Relaxed structures from a DFT study of the reaction Al(C2H5)3* → Al(C2H5)2* + C2H5* on Al/Rh-terminated RhAl(110) precovered with 3.0 CH2CHCH2 per nm²

They can include metastable forms and reference structures, such as a clean host or a free molecule. Learned potentials proposed many of the starting structures, and made any amorphous part.

A slab (Al32C9H15Rh32), relaxed in rev-vdW-DF2 with the first 32 atoms held:
88
Lattice="10.3569 0 0 -3.4523 9.7646 0 0 0 27.5" pbc="T T F"
Rh 0.863 1.221 6
Al 3.452 1.221 6
Rh 6.042 1.221 6
Al 8.631 1.221 6
Al 0 3.662 6
Rh 2.589 3.662 6
Al 5.178 3.662 6
Rh 7.768 3.662 6
Rh -0.863 6.103 6
Al 1.726 6.103 6
Rh 4.315 6.103 6
Al 6.905 6.103 6
Al -1.726 8.544 6
Rh 0.863 8.544 6
Al 3.452 8.544 6
Rh 6.042 8.544 6
Al 0 0 8.114
Rh 2.589 0 8.114
Al 5.178 0 8.114
Rh 7.768 0 8.114
Rh -0.863 2.441 8.114
Al 1.726 2.441 8.114
Rh 4.315 2.441 8.114
Al 6.905 2.441 8.114
Al -1.726 4.882 8.114
Rh 0.863 4.882 8.114
Al 3.452 4.882 8.114
Rh 6.042 4.882 8.114
Rh -2.589 7.324 8.114
Al 0 7.324 8.114
Rh 2.589 7.324 8.114
Al 5.179 7.324 8.114
Rh 0.875 1.224 10.199
Rh 6.073 1.199 10.203
Rh 7.792 3.648 10.184
Rh 2.558 3.68 10.198
Al 5.179 3.668 10.237
Rh -0.862 6.091 10.203
Rh 4.289 6.126 10.182
Rh 6.029 8.54 10.204
Rh 0.861 8.56 10.198
Al 3.454 1.228 10.261
Al 8.624 1.221 10.262
Al -0.001 3.671 10.288
Al 1.726 6.098 10.263
Al 6.893 6.091 10.257
Al -1.727 8.547 10.257
Al 3.455 8.552 10.294
Al 0 0.014 12.24
Rh 4.303 2.442 12.239
Rh 6.04 4.893 12.25
Al -0.019 7.324 12.239
Al 6.828 2.498 12.346
Al 3.525 4.854 12.344
Al 5.172 0.018 12.364
Rh 9.476 2.413 12.371
Al 1.732 2.467 12.364
Rh 0.864 4.914 12.443
Al 8.591 4.881 12.384
Rh 2.546 7.303 12.372
Al 5.168 7.301 12.386
Rh -2.576 7.353 12.371
Rh -0.881 9.754 12.435
Rh 7.793 0.019 12.451
C 7.995 1.24 14.526
C 9.12 2.163 14.516
C 1.19 6.01 14.54
C 2.331 6.915 14.511
C -2.344 7.74 14.509
C -1.899 9.132 14.501
C 1.272 4.599 14.609
C -0.561 9.584 14.624
C 4.625 9.596 14.639
H 0.775 0.117 14.696
H 7.007 1.691 14.705
H 2.251 4.158 14.826
H 0.22 6.459 14.783
H 8.867 3.146 14.93
H 3.259 6.471 14.896
H -1.614 7.043 14.939
H 0.201 8.854 14.913
H 5.584 9.16 14.934
H 3.069 0.824 15.011
H -0.322 1.767 14.976
H 0.427 4.053 15.026
H 7.036 7.586 14.98
H 2.128 7.88 14.989
H 3.762 9.063 15.034
